{"compound": "Al2Cu", "space_group": "#164", "system": "biaxially strained by -1% in the (0001) plane", "method": "EAM (force field)", "E_strained − E_unstrained [meV/atom]": 2.451, "⟨σ_∥⟩ (tension positive) [GPa]": -2.938}
{"compound": "ordered RuGe0.25Si0.75", "space_group": "#146", "system": "+3.6% biaxial strain in (11-20), no Poisson relaxation", "method": "DFT-PBEsol", "E_strained − E_unstrained [meV/atom]": 49.33, "⟨σ_∥⟩ (tension positive) [GPa]": 15.16}
{"compound": "MoSTe", "space_group": "#160", "system": "biaxially strained by -1.5% in the (0001) plane", "method": "DFT (LDA)", "E_strained − E_unstrained [meV/atom]": 6.608, "⟨σ_∥⟩ (tension positive) [GPa]": -3.530}
{"compound": "PbSeSnTe", "space_group": "#123", "system": "biaxially strained by -1.5% in the (001) plane", "method": "SCAN", "E_strained − E_unstrained [meV/atom]": 6.088, "⟨σ_∥⟩ (tension positive) [GPa]": -2.156}
{"compound": "antifluorite K2Se", "space_group": "#225", "system": "biaxially strained by +3% in the (001) plane", "method": "DFT (LDA)", "E_strained − E_unstrained [meV/atom]": 7.095, "⟨σ_∥⟩ (tension positive) [GPa]": 1.069}
{"compound": "ordered Hg0.5Zn0.5Te", "space_group": "#160", "system": "biaxially strained by -1.2% in the (0001) plane", "method": "DFT-PBE", "E_strained − E_unstrained [meV/atom]": 1.969, "⟨σ_∥⟩ (tension positive) [GPa]": -0.868}
{"compound": "Bi2CsF8Rb", "space_group": "#10", "system": "biaxially strained by +1% in the (010) plane", "method": "DFT-PBEsol", "E_strained − E_unstrained [meV/atom]": 0.842, "⟨σ_∥⟩ (tension positive) [GPa]": 0.700}
{"compound": "ordered W0.25Mo0.75Te2", "space_group": "#25", "system": "biaxially strained by -1% in the (010) plane", "method": "rev-vdW-DF2", "E_strained − E_unstrained [meV/atom]": 2.354, "⟨σ_∥⟩ (tension positive) [GPa]": -1.501}
{"compound": "ordered In0.5Ga0.5N", "space_group": "#156", "system": "biaxially strained by +3% in the (0001) plane", "method": "DFT-PBEsol", "E_strained − E_unstrained [meV/atom]": 20.56, "⟨σ_∥⟩ (tension positive) [GPa]": 7.996}
{"compound": "D022 Al3Mo", "system": "-0.8% axial strain in the [110] direction", "method": "EAM (force field)", "remark": "doubtful: it relaxed to a cell whose proportions differ from the given one's by over 8%", "E_strained − E_unstrained [meV/atom]": 0.210, "σ (uniaxial, tension positive) [GPa]": -0.526}
{"compound": "delta-GaSe", "space_group": "#186", "system": "+0.5% axial strain in the [11-20] direction", "method": "MACE-MPA-0+D3(BJ) (machine-learned potential)", "E_strained − E_unstrained [meV/atom]": 0.154, "σ (uniaxial, tension positive) [GPa]": 0.393}
{"compound": "ordered W0.5Mo0.5N", "space_group": "#44", "system": "-2.4% axial strain in the [010] direction", "method": "MACE-MPA-0 (machine-learned potential)", "E_strained − E_unstrained [meV/atom]": 15.06, "σ (uniaxial, tension positive) [GPa]": -20.12}
{"compound": "IrO4Ru", "space_group": "#65", "system": "biaxially strained by -2.4% in the (010) plane", "method": "MACE-MPA-0 (machine-learned potential)", "E_strained − E_unstrained [meV/atom]": 21.43, "⟨σ_∥⟩ (tension positive) [GPa]": -13.44}
{"compound": "Co2Si2Zr", "space_group": "#139", "system": "-3% biaxial strain in (110), no Poisson relaxation", "method": "SevenNet-l3i5 (machine-learned potential)", "E_strained − E_unstrained [meV/atom]": 36.04, "⟨σ_∥⟩ (tension positive) [GPa]": -15.22}
{"compound": "Si2GeO6", "space_group": "C2", "system": "-0.8% biaxial strain in the (010) plane", "method": "MACE-MPA-0 (machine-learned potential)", "E_strained − E_unstrained [meV/atom]": 0.644, "⟨σ_∥⟩ (tension positive) [GPa]": -0.947}
{"compound": "B4Fe3Ni", "space_group": "#8", "system": "-0.5% axial strain in the [100] direction", "method": "MACE-MPA-0 (machine-learned potential)", "E_strained − E_unstrained [meV/atom]": 0.131, "σ (uniaxial, tension positive) [GPa]": -1.067}
{"compound": "ordered InP0.5As0.5", "space_group": "#160", "system": "biaxially strained by -3% in the (0001) plane", "method": "PET-OMat-S (machine-learned potential)", "E_strained − E_unstrained [meV/atom]": 18.59, "⟨σ_∥⟩ (tension positive) [GPa]": -3.707}
{"compound": "Ge2Si3Sn", "space_group": "#156", "system": "+2% axial strain in the [1-100] direction", "method": "GFN1-xTB (tight binding)", "E_strained − E_unstrained [meV/atom]": 2.720, "σ (uniaxial, tension positive) [GPa]": 1.790}
{"compound": "In5PSb4", "space_group": "R3m", "system": "-0.75% uniaxial strain along [0001]", "method": "PET-OMAD-S (machine-learned potential)", "E_strained − E_unstrained [meV/atom]": 0.444, "σ (uniaxial, tension positive) [GPa]": -0.559}
{"compound": "Ni3PtSi4", "space_group": "#6", "system": "biaxially strained by -0.5% in the (001) plane", "method": "GFN1-xTB (tight binding)", "remark": "doubtful: it relaxed to a cell whose proportions differ from the given one's by over 8%", "E_strained − E_unstrained [meV/atom]": 0.253, "⟨σ_∥⟩ (tension positive) [GPa]": -0.501}
{"compound": "Al2CdHgIn2O8", "space_group": "#6", "system": "-2.4% biaxial strain in (001), no Poisson relaxation", "method": "DFT-PBE", "E_strained − E_unstrained [meV/atom]": 15.38, "⟨σ_∥⟩ (tension positive) [GPa]": -8.237}
{"compound": "zinc-blende GaN", "system": "+2.25% strain along the [111] axis, no transverse cell relaxation", "method": "DFT-PBE", "E_strained − E_unstrained [meV/atom]": 6.429, "σ (uniaxial, tension positive) [GPa]": 7.812}
{"compound": "Co2GeNi2Si", "space_group": "#6", "system": "+1.5% strain along the [001] axis, no transverse cell relaxation", "method": "DFT-PBEsol", "E_strained − E_unstrained [meV/atom]": 2.588, "σ (uniaxial, tension positive) [GPa]": 4.918}
{"compound": "KNO3", "space_group": "R3m", "system": "+3% uniaxial strain along [1-100]", "method": "DFT-PBE", "E_strained − E_unstrained [meV/atom]": 0.918, "σ (uniaxial, tension positive) [GPa]": 0.743}
{"compound": "ordered CdSe0.5Te0.5", "space_group": "#156", "system": "biaxially strained by -1.6% in the (0001) plane", "method": "PBE+D3", "E_strained − E_unstrained [meV/atom]": 3.693, "⟨σ_∥⟩ (tension positive) [GPa]": -1.159}
{"compound": "cubic BaO3Sn", "system": "-1.5% axial strain in the [110] direction", "method": "rigid-ion Morse (force field)", "E_strained − E_unstrained [meV/atom]": 2.377, "σ (uniaxial, tension positive) [GPa]": -3.642}
{"compound": "Fe3Co2Mn", "space_group": "P-3m1", "system": "+1.5% biaxial strain in the (0001) plane", "method": "MEAM (force field)", "E_strained − E_unstrained [meV/atom]": 6.645, "⟨σ_∥⟩ (tension positive) [GPa]": 5.913}
{"compound": "LuO3Sc", "space_group": "#156", "system": "biaxially strained by +0.8% in the (0001) plane", "method": "DFT-PBEsol", "E_strained − E_unstrained [meV/atom]": 1.344, "⟨σ_∥⟩ (tension positive) [GPa]": 2.514}
{"compound": "ordered Si0.5Ge0.5", "space_group": "#51", "system": "biaxially strained by +2.4% in the (100) plane", "method": "Tersoff (force field)", "E_strained − E_unstrained [meV/atom]": 13.54, "⟨σ_∥⟩ (tension positive) [GPa]": 4.092}
{"compound": "Ba2O9SrTi3", "space_group": "#38", "system": "-2.25% strain along the [100] axis, no transverse cell relaxation", "method": "MACE-MPA-0 (machine-learned potential)", "E_strained − E_unstrained [meV/atom]": 5.995, "σ (uniaxial, tension positive) [GPa]": -6.755}
{"compound": "cubic perovskite CdCl3Cs", "system": "+3% biaxial strain in (001), no Poisson relaxation", "method": "DFT-PBEsol", "E_strained − E_unstrained [meV/atom]": 11.09, "⟨σ_∥⟩ (tension positive) [GPa]": 2.114}
{"compound": "CNTi2", "space_group": "#166", "system": "biaxially strained by +2% in the (0001) plane", "method": "GFN1-xTB (tight binding)", "E_strained − E_unstrained [meV/atom]": 10.87, "⟨σ_∥⟩ (tension positive) [GPa]": 8.475}